{"formula": "Mg-Sc-Zn compound Mg2ScZn", "sg": "P4mm", "xc": "PET-OMat-S (machine-learned potential)", "volume per atom [Å3/atom]": 20.7}
{"formula": "CaYZn", "sg": "I4mm", "xc": "HSE06 hybrid DFT", "volume per atom [Å3/atom]": 28.8}
{"formula": "SrCa3O4", "sg": "Pm-3m", "case": "+2% biaxial strain in the (001) plane", "xc": "PET-OMat-S (machine-learned potential)", "volume per atom [Å3/atom]": 15.6}
{"formula": "BeMgZn2S4 (beryllium magnesium zinc sulfide)", "sg": "P-42m", "case": "-1.5% (100) biaxial strain, out-of-plane dimension fixed", "xc": "r2SCAN meta-GGA", "lowest optical phonon frequency at Γ (imaginary shown as negative) [cm-1]": 92.88, "relative permittivity εr (electronic contribution, averaged over directions)": 4.906, "polarization-averaged long-wavelength refractive index": 2.215}
{"formula": "La2YF3At6", "sg": "Cm", "xc": "HSE06+D3(BJ)", "calculated E_gap [eV]": 2.87}
{"formula": "SrCaO2", "sg": "I41/amd", "case": "+3% uniaxial strain along [110], other dimensions held", "xc": "DFT (PBEsol)", "strain energy per atom [meV atom⁻¹]": 7.559, "uniaxial stress (tension positive) [GPa]": 5.162}
{"formula": "AgBiF4 (silver bismuth fluoride)", "sg": "I41/amd", "xc": "AK13", "calculated direct band gap [eV]": 4.312}
{"formula": "Zr-Pd-Au compound ZrPd3Au2", "sg": "Cmmm", "case": "+2% (001) biaxial strain, out-of-plane dimension fixed", "xc": "r2SCAN meta-GGA", "remark": "without LO-TO splitting", "ω_max(Γ) [cm-1]": 180}
{"formula": "SnGe3S2Se6", "sg": "Pm", "xc": "optB88-vdW", "volume per atom [Å3/atom]": 23.9}
{"formula": "Ta-Pt compound TaPt2", "sg": "Immm", "case": "external pressure of 6 GPa", "xc": "r2SCAN meta-GGA", "longest Ta bond length in the first coordination shell [Å]": 2.847, "volume strain εV [%]": -2.069}
{"formula": "ordered Hf0.5Zr0.5SnS4", "sg": "C2/m", "xc": "HSE06+D3(BJ)", "volume per atom [Å3/atom]": 21.7}
{"formula": "InSbSnS", "sg": "R3m", "xc": "PET-OMat-S (machine-learned potential)", "C44 [GPa]": 14.86, "νH": 0.295, "isotropic aggregate VP [km s⁻¹]": 2.891, "speed of sound (shear waves, polycrystal) [km s⁻¹]": 1.559, "θD from the mean sound velocity [K]": 163.3}